Calculated properties

HSE run on singly coordinated O with a dangling bond, bonded to one Si, near the SiO2/Si(111) interface, interface model 2, 0.7 angstroms inside the SiO2 (amorphous) from interface 2 (remark: one site in one model; shallow levels aren't counted) finished: stable charge state at the Si VBM = 0.00 e, q(EF = EC), Si = -1 e